First-principles data

- AsB<sub>6</sub>N<sub>3</sub>P<sub>2</sub> [Cm]: PBEsol calculated electronic band gap 0.00 eV
- cobalt telluride CoTe<sub>2</sub>, (010) slab, thickness ≈ 9 Å: PBEsol calculated electronic band gap 0.00 eV
- manganese bismuth telluride MnBi<sub>2</sub>Te<sub>4</sub>, neutral tellurium-on-bismuth antisite defect in a sheet, 28-atom cell, chemical potentials of the pure elements: PBEsol defect formation energy 1.05 eV
- ordered Si<sub>0.5</sub>Ge<sub>2.5</sub>N<sub>4</sub> [Pm], neutral germanium-site vacancy (site 4 of 5), 28-atom cell, chemical potentials of the pure elements: PBEsol defect formation energy 9.40 eV
- delafossite CuInO<sub>2</sub> [R-3m], (11-20) surface, 9.9 Å thick layer: PBEsol ionization energy 4.63 eV
- Sb<sub>2</sub>Te<sub>3</sub> [R-3m], freestanding sheet, 3-layer stack: HSE06 ionization energy 4.67 eV
- gallium selenide GaSe, mercury substitutional on gallium in a sheet, biaxial strain ε<sub>∥</sub> = -1%, Hg doping level 12.5%: PBE+D3(BJ) (remark: doubtful: the moment doesn't fit the electron count, so bands are partly filled on this k-mesh) calculated largest spacing between adjacent energy levels near the Fermi level 1.905 eV, calculated highest occupied to lowest unoccupied eigenvalue gap 0.000 eV
- C<sub>2</sub>N<sub>4</sub>NbTa<sub>4</sub>V [P3m1]: MACE-MPA-0 (machine-learned potential) G<sub>H</sub> 110.9 GPa, Young's modulus (Voigt–Reuss–Hill average) 298.4 GPa, elastic modulus C<sub>11</sub> 552.1 GPa, elastic modulus C<sub>12</sub> 241.9 GPa, elastic modulus C<sub>13</sub> 182.8 GPa, elastic modulus C<sub>33</sub> 565.2 GPa
- tantalum platinum silicide TaPtSi<sub>2</sub> [Pmn2<sub>1</sub>], (100) surface, 7.0 Å thick layer: PBE EA 4.53 eV
- ordered Ta<sub>1.5</sub>Nb<sub>0.5</sub>O<sub>5</sub> [P1]: r2SCAN (remark: doubtful: it includes the strain energy of another functional's geometry) mixing energy relative to Nb<sub>2</sub>O<sub>5</sub> and Ta<sub>2</sub>O<sub>5</sub> in the C2/c structure 0.824 meV/atom
- barium copper arsenide BaCu<sub>2</sub>As<sub>2</sub> [I4/mmm]: PBEsol cell volume per atom 19.8 Å³ per atom
- HfN<sub>7</sub>NbTaZr<sub>4</sub> [Cm]: PBE near-Fermi-level density of states (DOS, window half-width ≈ 0.4 eV) 0.337 states/eV per atom, mixing energy relative to HfZr<sub>4</sub>Nb<sub>2</sub>N<sub>7</sub> and HfZr<sub>4</sub>Ta<sub>2</sub>N<sub>7</sub> in the C2/m structure -0.868 meV/atom
- Ag<sub>2</sub>Sb<sub>2</sub>SeTe<sub>3</sub> [I4/mmm]: PBEsol E<sub>form</sub> -0.05 eV/atom
- tantalum tungsten sulfide TaWS<sub>4</sub> [Cm], freestanding sheet, 4-layer stack: vdW-DF-cx work function φ 6.05 eV
- BiSb<sub>3</sub>SeTe<sub>5</sub> [Cm], (010) surface, 6.4 Å thick layer: PBE surface energy σ 0.34 J m⁻²
- ordered Ta<sub>0.5</sub>Nb<sub>0.5</sub>P [Pc]: PET-OMAD-S (machine-learned potential) (remark: without LO-TO splitting) highest phonon wavenumber at q = 0 (without LO–TO splitting) 397 cm⁻¹